Q: What does a learned potential, on slabs that it relaxed and DFT didn't give for wolframite InTaO4 [P2/c]?
A: The area-weighted surface energy of the Wulff shape (MLIP-relaxed slabs, no DFT relaxation) is 1.35 J m⁻², the area fraction of the dominant facet family in the Wulff shape (MLIP-relaxed slabs, no DFT relaxation) is 32 %, the flatness of the Wulff polyhedron based on surface slabs relaxed only with a machine-learned force field is 1.18, the Wulff shape elongation (MLIP-relaxed slabs, no DFT relaxation) is 1.26 and the sphericity of the equilibrium crystal shape from slabs relaxed with a machine-learning potential rather than DFT is 0.92.

Task: estimate the r2SCAN result for the (010) facet of K3BP2 [No. 15].
Answer: γ_surf 0.26 J m⁻²

Task: estimate the G0W0 with spin-orbit coupling result for ordered Hg0.4Cd0.4Zn0.2Te [No. 119].
Answer: calculated Eg 0.64 eV

Task: estimate the r2SCAN result for the (110) surface of Cu3AlSe4 [I-42m].
Answer: γ_surf 0.49 J m⁻²

Q: What does r2SCAN+rVV10 give for zircon-type ZrSiO4?
A: The CB to CB+1 separation ΔE at the CBM k-point is 0.12 eV, the minimum splitting between the top two valence bands near the VBM is 0.15 eV, the smallest principal effective mass of holes is 1.82 m_0, the effective hole mass mh* along the direction of largest mass is 6.00 m_0, the abs(Ev↑ − Ev↓) is 0.00 eV and the vertical energy spacing from the valence band edge to the next band below is 0.55 eV.

Q: What does r2SCAN+rVV10 give for LiSc3Se4 [I4/mmm]?
A: The total magnetic moment per atom is 0.00 μ_B/atom.

Task: estimate the BEEF-vdW, on RPBE's structures result for the (11-23) facet of Ni6ZnGa8 [No. 148].
Answer: ΔE_ads of H* (DFT, BEEF-vdW) -0.15 eV, BEEF-vdW adsorption energy of CO -1.18 eV and BEEF-vdW adsorption energy difference E_ads(H) − E_ads(CO) 1.02 eV

Q: What does r2SCAN give for UAl5 [No. 65]?
A: The max. atomic moment is 2.27 μ_B, the μ_0M_s is 0.00 T, the abs(P(EF)) is 0.00 % and the ferromagnetic stabilization energy relative to the lowest competing magnetic order is -32 meV per magnetic atom.